{"formula": "ordered ZnSn₀.₅Ge₀.₅O₃", "sg": "R3, no. 146", "xc": "SevenNet-l3i5 (machine-learned potential)", "bulk modulus [GPa]": 179}
{"formula": "CdPrKSe₃", "sg": "Cmcm, no. 63", "xc": "MACE-MPA-0 (machine-learned potential)", "lowest optical phonon at the zone centre (negative if imaginary) [cm⁻¹]": 36.24}
{"formula": "lithium rubidium molybdate (RbLiMoO₄)", "sg": "P31c, no. 159", "case": "+1% biaxial strain in the (0001) plane", "xc": "HSE06", "remark": "doubtful", "hole mass (harmonic mean over directions) [m_e]": 3.837}
{"formula": "La2Ni2O7", "sg": "Fd-3m", "xc": "PBEsol", "volume [Å³ per atom]": 11.9}